First-principles data

PdNiSi2(010) surface (P21/m, no. 11), thickness t = 3.4 Å
functional: DFT-PBE
density of states within about 0.2 eV of the Fermi level: 0.528 states/eV per atom

fluorite-type CoSi2 (Fm-3m), (111) surface, 15.3 Å film
functional: DFT-PBEsol
density of states within about 0.2 eV of the Fermi level: 0.459 states/eV per atom

tetragonal AgInS2(110) surface, thickness t = 6.2 Å
functional: DFT-PBEsol
electron affinity: 4.4 eV

ordered Sn0.5Ge0.5Se (Pmc21, no. 26), 2D form, 2-layer
functional: DFT-PBE
remark: doubtful
electron affinity: 3.9 eV

Ti3Sb (Pm-3n)
functional: DFT-PBEsol
density of states within about 0.4 eV of the Fermi level: 1.483 states/eV per atom

CdZn2S3 (I-4m2, no. 119), arsenic on the sulfur site (next to 2 Cd and 2 Zn), 1 of 15 replaced
functional: DFT (r2SCAN)
lattice constant a: 3.894 Å
lattice constant c: 17.05 Å
mean distance from the doped site to its 4 nearest neighbours: 2.507 Å
change in volume per atom: 0.856 %

fcc Cu(110) surface, thickness t = 7.6 Å
functional: DFT-PBEsol
work function: 4.6 eV
experiment: work function 4.5 eV (single crystal, (110) face, angle-resolved photoemission)

Rb2KAsClF5 (I4mm, no. 107)
functional: PBEsol+D3(BJ)
remark: doubtful: it includes the strain energy of another functional's geometry
energy of mixing from Rb2KAsF6 and Rb2KAsCl6 in the Fm-3m structure: 2.173 meV/atom